Calculated properties

When a free-standing 0.85 nm diameter [111] nanowire of Cu (space group Fm-3m) (31 atoms per repeat) is calculated with RPBE on rescaled r2SCAN geometries (remark: not checked against measurements), the per-atom excess energy E_exc vs. bulk (0 K) is 0.492 eV per atom and the (E − E_bulk)/A at 0 K (A the nominal surface area) is 1.40 J m-2.